Within r2SCAN+U, PrMnGeO5 (space group P-1, triclinic) is found to have an electron occupation of the 4p subshell per germanium atom of 1.0, a mean energy of the filled germanium 4p states measured from the valence band edge of -4.96 eV, an electron occupation of the 2p subshell per oxygen atom of 5.0 and a mean energy of the filled oxygen 2p states measured from the valence band edge of -3.22 eV. Within r2SCAN, Y3Ir2PtIn3 (space group P-62m) is found to have a cell volume per atom of 21.4 Å^3/atom. Within r2SCAN, ZrTi3Rh2 (space group P4mm, tetragonal) is found to have a plasma energy ħω_p of 3.51 eV, a root mean square (RMS) electron velocity on the Fermi surface of 3.88 ×10⁵ m/s, a λ × ρ0 of 16.2 ×10⁻¹⁶ Ω m², a smallest principal plasma frequency of 2.66 eV, a maximum plasma energy ħω_p of 3.86 eV and a product of resistivity and electron mean free path along the most favourable axis of 13.6 ×10⁻¹⁶ Ω m². Within r2SCAN, BaC2O4 (space group P-1, triclinic) is found to have an energy above the convex hull of 77 meV/atom, a cohesive energy (E_coh) of 6.06 eV/atom and a D_calc of 3.92 g/cm^3. Within r2SCAN, Nb3Mn2Fe (space group P4/mmm) is found to have a Nb 4d partial density of states at the Fermi level per eV per Nb atom of 0.50, a Mn 3d partial density of states at the Fermi level per eV per Mn atom of 0.45 and a Fe 3d partial density of states at the Fermi level per eV per Fe atom of 0.77. Within r2SCAN, Er2Au (space group Pnma) is found to have an imaginary part of the dielectric constant due to interband transitions at 3 eV of 9.1 and an imaginary part of the dielectric constant due to interband transitions at 5 eV of 5.8. Y(HSO4)3·H2O (space group P-1, triclinic) was studied in r2SCAN, where its density of states effective mass for electrons equals 5.7 m_0, its 300 K effective density of conduction-band states NC equals 3.5e+20 cm^-3, its gap to the next-higher conduction band equals 0.01 eV, its mh* equals 21 m_0, its hole density-of-states effective mass equals 16 m_0 and its effective density of states for holes at T = 300 K equals 1.6e+21 cm^-3. Within r2SCAN, La2CuPtO6 (space group P21/c, monoclinic) (remark: elastically unstable) is found to have an elastic tensor component C46 of -5.2 GPa.